DFT results

interstitial C at the hcp Ru (12 -10 -2 3)/(-4 -6 10 13) asymmetric 53° boundary, site no. 77 of 123 in order of increasing energy from a machine-learning potential, 0.77 solutes per nm² by PBEsol (remark: not checked against measurements) -> segregation energy, E_seg = E(segregated) − E(most stable site in bulk Ru) -0.13 eV